First-principles data

triclinic Co2Ti3VP6O24 [P1, no. 1] was studied in r²SCAN+U, where its hull distance equals 16 meV/atom and its density ρ equals 3.35 g/cc.